First-principles data

compound	space group	functional	result
tetragonal Os$_{2}$NaP$_{2}$	I4/mmm	DFT (r2SCAN)	plasma energy in r2SCAN 4.07 eV; resistivity at 300 K of a square wire 8 nm wide in r2SCAN 45.4 μΩ cm; phonon-limited resistivity at 77 K by Ziman's formula 6.19 μΩ cm; rise of the phonon-limited resistivity with temperature at 300 K in r2SCAN 0.37 % per K; Drude lifetime of the electrons at 300 K in r2SCAN 7.7 fs; ratio of the highest to the lowest resistivity by direction in r2SCAN 2.14
KMgSb	P4/nmm	r²SCAN+rVV10	density 3.27 g/cm³; cohesive energy 2.59 eV/atom
Rb2(N3)Br	I4/mcm	DFT (r2SCAN)	magnetic moment 0.00 μB/atom
monoclinic Bi$_{2}$TlNaS$_{4}$	C2/m	hybrid DFT (HSE06)	computed least direct gap 1.57 eV